DFT results

PBEsol run on TiRh₅(1 0 0) in Cmmm, 7.6 Å slab finished: density of states within about 0.2 eV of the Fermi energy = 1.349 states/eV per atom
HISS run on IrB in P4/nmm, (100) surface, 17.1 Å film finished: density of states within about 0.2 eV of the Fermi energy = 0.258 states/eV per atom
r2SCAN run on Pd₂P(0 1 0) in Cmc2₁, 8.3 Å slab (remark: doubtful) finished: density of states within about 0.2 eV of the Fermi energy = 0.399 states/eV per atom
PBEsol run on LaCu2InGe in P4/nmm, (100) surface, 6.4 Å film finished: density of states within about 0.2 eV of the Fermi energy = 0.628 states/eV per atom
HSEsol run on Hf3ZrBi2P2 in P3m1, (11-20) surface, 9.5 Å film finished: density of states within about 0.2 eV of the Fermi energy = 0.335 states/eV per atom
HSE06 run on Li₂ZnSi(0001) in P6₃/mmc, 16.3 Å slab finished: density of states within about 0.2 eV of the Fermi energy = 0.063 states/eV per atom
r2SCAN+SOC run on ScHfZn₂ in Fm3̄m finished: density of states within about 0.2 eV of the Fermi energy = 0.820 states/eV per atom, mean Fermi speed = 2.707 10⁵ m/s
r2SCAN run on RuRh₂Pt₆(0 1 0) in C2/m, 5.8 Å slab finished: density of states within about 0.2 eV of the Fermi energy = 1.682 states/eV per atom
MS0 run on BaAgSi in P6₃/mmc finished: density of states within about 0.2 eV of the Fermi energy = 0.645 states/eV per atom
PBEsol run on AgAl₃(1 0 0) in Pmmn, 4.4 Å slab finished: density of states within about 0.2 eV of the Fermi energy = 0.433 states/eV per atom
r2SCAN+rVV10+SOC run on VHfNbC3 in P3m1 finished: density of states within about 0.2 eV of the Fermi energy = 0.276 states/eV per atom
HSE06 run on dihafnium selenide (Hf₂Se) in P6₃/mmc, (101̄0) surface, 11.8 Å slab finished: density of states within about 0.2 eV of the Fermi energy = 0.547 states/eV per atom
PBEsol run on CoNi2Cu2 in P-3m1, (10-10) surface, 8.6 Å film finished: density of states within about 0.2 eV of the Fermi energy = 0.951 states/eV per atom, spin polarisation near the Fermi level = -63.81 %, largest local magnetic moment (spin contribution) = 1.845 Bohr magnetons
r2SCAN run on MoFe2Al in Fm-3m (remark: not the ground state) finished: density of states within about 0.2 eV of the Fermi energy = 0.801 states/eV per atom, mean Fermi speed = 1.922 10⁵ m/s, spin polarisation near the Fermi level = 90.67 %, largest local magnetic moment (spin contribution) = 0.610 Bohr magnetons
PBEsol run on SrCa₂Al(1 1 0) in P4mm, 10.9 Å slab finished: density of states within about 0.2 eV of the Fermi energy = 0.946 states/eV per atom
MGGAC run on Ru₂Si(1 0 0) in C2/m, 4.9 Å slab finished: density of states within about 0.2 eV of the Fermi energy = 0.998 states/eV per atom
PBEsol run on Mn₂Ir, slab cut parallel to the (010) plane, around 7 angstroms thick, outermost iridium swapped out for platinum (remark: doubtful) finished: density of states within about 0.2 eV of the Fermi energy = 1.084 states/eV per atom, spin polarisation near the Fermi level = -14.35 %, largest local magnetic moment (spin contribution) = 3.658 Bohr magnetons
r2SCAN run on Y6Al2C in Fm-3m, (111) surface, 11.1 Å film finished: density of states within about 0.2 eV of the Fermi energy = 0.610 states/eV per atom
optPBE-vdW run on IrPt₈(0 0 1) in I4/mmm, 3.9 Å slab finished: density of states within about 0.2 eV of the Fermi energy = 1.458 states/eV per atom
r2SCAN run on ZrNbTe₄ in C2/m finished: density of states within about 0.2 eV of the Fermi energy = 0.528 states/eV per atom
LDA run on CuZn₃Ga(1 0 0) in Cmcm, 8.6 Å slab (remark: doubtful) finished: density of states within about 0.2 eV of the Fermi energy = 0.314 states/eV per atom
HLE17 run on BaPdAg₂(112̄0) in R3̄m, 9.3 Å slab finished: density of states within about 0.2 eV of the Fermi energy = 0.552 states/eV per atom
r2SCAN-L run on VW, slab cut parallel to the (100) plane, around 8 angstroms thick, outermost vanadium swapped out for zirconium finished: density of states within about 0.2 eV of the Fermi energy = 1.165 states/eV per atom
LDA (VWN) run on MoRuAl4 in Cmmm, (010) surface, 12.7 Å film finished: density of states within about 0.2 eV of the Fermi energy = 0.617 states/eV per atom